MgCdHgS3 (space group Imm2) by DFT (PBEsol) => lowest optical phonon at the zone centre (negative if imaginary) 34.81 cm⁻¹
TiSiC2 (space group P-4m2), at 10 GPa by r2SCAN meta-GGA => lowest optical phonon at the zone centre (negative if imaginary) 271.6 cm⁻¹, mean lattice thermal conductivity at 300 K 101.5 W/(m K), lattice thermal conductivity across the c axis at 300 K 123.3 W/(m K), mean lattice thermal conductivity at 300 K with a single isotope of each element 111.8 W/(m K)